Computed values

According to DFT-r2SCAN, the (001) fcc Al surface (d_slab = 4.0 Å) has a density of states within about 0.2 eV of the Fermi energy of 0.477 states/eV per atom.
At the HSE03 level, the (010) ordered Sc0.75Al0.25N surface (C2/m) (d_slab = 4.6 Å) shows an ionisation energy of 3.91 eV.